Simulation summary

At the optB88-vdW//rev-vdW-DF2 level, HCOO adsorbed on Ru(0001) precovered with 0.6 cymene per nm² (1.59 nm² cell, cymene: p-cymene) (remark: the same calculation in rev-vdW-DF2 missed its lab check on clean surfaces) shows a formation energy taking H2O(g), CH4(g) and H2(g) as reference states of 0.48 eV.
At the HISS level, fluorine interstitial in a-InGaZnO4 (at a site where it rests at charge -1 as a fluoride ion, with F bonded to Zn at 1.95 Å, Ga at 2.06 Å, Zn at 2.43 Å, Fermi level at the conduction band minimum, against ½F2) (remark: a learned potential made the glass; not checked against measurements; one site in one model; includes a lasting rearrangement of the glass) shows a formation energy in charge state -1 of -3.73 eV.
At the r2SCAN+rVV10//rev-vdW-DF2 level, MoCp(CO) adsorbed on Mo(111) (remark: the same calculation in rev-vdW-DF2 missed its lab check) shows a formation energy (reference phases: Mo(s), CH4(g), H2O(g), H2(g)) of 5.22 eV.
At the RPBE//rev-vdW-DF2 level, CH3NHCH2 adsorbed on Rh(111) (remark: the same calculation in rev-vdW-DF2 missed its lab check) shows a formation energy taking CH4(g), NH3(g) and H2(g) as reference states of 2.16 eV.
According to RPBE//rev-vdW-DF2, CCHCH2CHCCH2CH2CHO/Ir(111) (remark: the same calculation in rev-vdW-DF2 missed its lab check) has a formation energy taking CH4(g), H2O(g) and H2(g) as reference states of 10.07 eV.